Computed values

hybrid DFT (HSE06) run on LaAl3O6 (C2/c) finished: computed energy band gap = 5.74 eV
MACE-MPA-0 (machine-learned potential) run on SnZr₂ (P4/nmm, #129) finished: lowest zone-center optical phonon frequency (negative if imaginary) = 59.70 cm^-1
DFT (r2SCAN) run on Cu₆NiPt (C2/m, #12), Pt(Cu) (q = 0) defect (next to 8 Cu, 1 Ni and 3 Pt), 32-atom supercell, elemental reference states finished: formation energy E_f = 0.04 eV
DFT (r2SCAN) run on Hf2V3Pt (R-3m), Pd substituting for Pt, 1 in 4 finished: DOS near E_F (about ±0.4 eV) = 0.823 states/eV per atom
DFT-PBEsol run on Cu8Al (I4/mmm) finished: incompressibility = 161 GPa
DFT-PBEsol run on RuMo(1 0 0) surface (C2, #5), film thickness 10.5 Å finished: specific surface energy = 3.07 J/m²
DFT (LDA) run on InCuMg₂Ba (Fmm2, #42) (remark: doubtful: the cell's symmetry or starting geometry may have kept it from a lower structure) finished: DOS near E_F (about ±0.4 eV) = 0.726 states/eV per atom
DFT-PBEsol run on SnIn₂Ni₆Sb (P6̄m2, #187) finished: incompressibility = 142 GPa
rev-vdW-DF2 run on Nb₃Se₅ (P1, #1), Vac(Se) (q = 0) defect (site 7 of 10), 48-site supercell, μ_Nb at the Nb-rich limit (remark: doubtful: it includes the strain energy of another functional's geometry) finished: formation energy E_f = 1.69 eV
r²SCAN+SOC run on Zr₆B₂CS₃ (C2/m, #12) (remark: doubtful: it includes the strain energy of another functional's geometry) finished: formation energy from the elements = -1.42 eV atom⁻¹
DFT (r2SCAN) run on GaNi₃Ca₂Si₄ (P4̄m2, #115), Sc(Ca) defect, substituted fraction x = 1/8 finished: DOS near E_F (about ±0.4 eV) = 0.367 states/eV per atom
r²SCAN+D3(BJ) run on PdNbTe₂ (P2₁/c, #14) finished: average spacing between neighboring layers = 7.294 angstrom
PET-MAD-S 1.6 (machine-learned potential) run on Rh₃RuOs₂Ba₃P₆ (F222, #22) finished: v_t (polycrystal) = 2.451 km s⁻¹, Θ_D (elastic) = 298.7 K
hybrid DFT (HSE06) run on AlGaP₂ (Pmm2, #25), P(Al) (q = 0) defect (site 1 of 2), 48-atom supercell, elemental reference states finished: formation energy E_f = 3.62 eV
DFT (r2SCAN) run on CoRuP2 (P21/m), (001) surface, 5.8 Å film finished: E_vac − E_F = 5.32 eV
DFT-PBEsol run on NiVSi(0 1 0) surface (Pnma, #62), film thickness 5.3 Å (remark: doubtful) finished: mean nearest-neighbour (NN) spacing = 2.305 angstrom, vertical distance between the film's topmost and bottommost nuclei = 3.772 angstrom, minimum atomic pair distance r_min = 2.185 angstrom